Simulation summary

Task: estimate the N12 result for orthorhombic Zn$_{4}$SeTe$_{3}$ (space group Pmm2, orthorhombic).
Answer: min. optical phonon freq. at Γ (imag. as negative) 50.56 cm⁻¹

Q: What does MEAM (force field) give for D1a WNi$_{4}$ (+2.4% strain along [110], no Poisson relaxation)?
A: The min. optical phonon freq. at Γ (imag. as negative) is 177.9 cm⁻¹.

Q: What does r2SCAN meta-GGA give for monoclinic SnO$_{2}$ (space group P2$_{1}$, monoclinic)?
A: The min. optical phonon freq. at Γ (imag. as negative) is -34.19 cm⁻¹, the mean electronic dielectric constant ε$_{∞}$ is 2.788 and the directionally averaged long-wavelength refractive index is 1.670.
Measurements on SnO2 (rutile, P42/mnm) find an electronic permittivity of 3.92 (low temperature) and a refractive index of 2 (approximate).

Task: estimate the r2SCAN meta-GGA result for CdZn3SnO6 (space group R3m).
Answer: min. optical phonon freq. at Γ (imag. as negative) 43.58 cm⁻¹